Computed values

## AgCl (P63mc)
PBE+D3 results
remark: doubtful: it relaxed to a cell whose proportions differ from the given one's by over 8%
minimum optical phonon frequency ω_min at the Γ point (imaginary modes negative): 20.15 cm^-1

## Na2PtI6 (Fm-3m, cubic)
DFT (PBEsol) results
minimum optical phonon frequency ω_min at the Γ point (imaginary modes negative): -71.64 cm^-1

## Tc2Al (I4/mmm, tetragonal), under uniaxial strain of -2.25% in the [001] direction
DFT (r2SCAN) results
minimum optical phonon frequency ω_min at the Γ point (imaginary modes negative): 274.1 cm^-1

## LiCaPbNbO6 (F-43m, cubic)
MACE-MPA-0 (machine-learned potential) results
minimum optical phonon frequency ω_min at the Γ point (imaginary modes negative): -246.0 cm^-1

## 1T-hafnium(IV) selenide (P-3m1, trigonal), (0001)-plane biaxial strain: +3%, cell clamped out of plane
CHGNet 0.3.0+D3(BJ) (machine-learned potential) results
minimum optical phonon frequency ω_min at the Γ point (imaginary modes negative): 78.43 cm^-1

## ZrTi2N3 (P-3m1, trigonal)
DFT (r2SCAN) results
minimum optical phonon frequency ω_min at the Γ point (imaginary modes negative): 165.4 cm^-1

## Bi3InS3Se3 (R3m, rhombohedral)
PET-MAD-S 1.6+D3(BJ) (machine-learned potential) results
minimum optical phonon frequency ω_min at the Γ point (imaginary modes negative): 18.65 cm^-1

## KLiSnN2 (P-4m2, tetragonal), (100) plane strained biaxially by -1%
PET-OMat-S (machine-learned potential) results
minimum optical phonon frequency ω_min at the Γ point (imaginary modes negative): 90.27 cm^-1

## InGaS2 (P-6m2, hexagonal)
PBE+D3(BJ) results
minimum optical phonon frequency ω_min at the Γ point (imaginary modes negative): 18.09 cm^-1

## CdZnS2 (P3m1)
DFT (PBEsol) results
minimum optical phonon frequency ω_min at the Γ point (imaginary modes negative): 52.57 cm^-1

## wurtzite GaN (P63mc), +3.6% biaxial strain in the (0001) plane, other dimensions held
GFN1-xTB (tight binding) results
minimum optical phonon frequency ω_min at the Γ point (imaginary modes negative): 96.12 cm^-1

## PtNi3Ge4 (P4/mmm)
PET-OMat-S (machine-learned potential) results
minimum optical phonon frequency ω_min at the Γ point (imaginary modes negative): 14.75 cm^-1